Calculated properties

* amorphous Si46N32C26H28 (SiCN:H, [H] = 21 at.%), one Kr atom, lowest-energy solute site in one amorphous cell, centred 2.22 Å from the nearest atom of the solute-free host, minimum solute–host separation r(Kr–H) = 2.28 Å: r²SCAN+rVV10 (remark: not checked against measurements; the glass is a bond-switching model) solution energy (relative to the free gas, negative if bound) 0.35 eV, zero-point energy correction to the solution energy 0.02 eV
* single interstitial Bi atom in a-Si3N4, defect charge 0, energetically preferred site of each cell, arithmetic mean over cells: r²SCAN+rVV10 on r²SCAN geometries (remark: not checked against measurements; a learned potential made the glass; the guest binds to a flaw of the glass in some cells; charge or spin leaves the guest in some cells) solution energy referenced to bulk Bi 3.60 eV, solution energy relative to a free Bi atom 1.05 eV
* Cu atom dissolved interstitially in amorphous SiOCN with 11% H content, +2 charge state, Fermi level at the middle of the gap, averaged over supercells using the most stable site in each: PBEsol on r²SCAN geometries (remark: not checked against measurements; the glass is a bond-switching model) solution energy referenced to bulk Cu 4.73 eV, solution energy relative to a free Cu atom 0.66 eV
* low-density amorphous SiO2, one Kr atom, lowest-energy solute site in one amorphous cell, centred 3.53 Å from the nearest atom of the solute-free host, minimum solute–host separation r(Kr–O) = 3.54 Å: PBE0-D3(BJ) on r²SCAN+rVV10 geometries (remark: not checked against measurements; the glass is a bond-switching model) solution energy (relative to the free gas, negative if bound) -0.30 eV
* Al3Sc [Pm-3m, no. 221], V_Al–P complex, P coordinated by 4 Sc and 8 Al, vacancy formation energy included, P referenced to P2 gas and removed Al to elemental Al: r²SCAN (remark: not checked against measurements) solution energy E_sol excluding zero-point energy -0.57 eV, ZPE-corrected solution energy -0.57 eV
* N6Ta5 [P6_3/mcm, no. 193], interstitial Al: RPBE on r²SCAN geometries (remark: not checked against measurements) solution energy of Al relative to bulk Al 1.14 eV
* AlCTi2 [P6_3/mmc, no. 194], interstitial B, energetically preferred site, surrounded by 3 Al, B chemical potential set by rhombohedral α-B: r²SCAN+rVV10 on rescaled r²SCAN geometries (remark: not checked against measurements) solution energy E_sol excluding zero-point energy 0.18 eV
* W [Im-3m], S trapped at a vacancy, S next to 9 W, including the vacancy's formation, S taken from S2 gas: RPBE on rescaled r²SCAN geometries (remark: not checked against measurements) solution energy E_sol excluding zero-point energy 2.02 eV, E_sol incl. r2SCAN ZPE 2.03 eV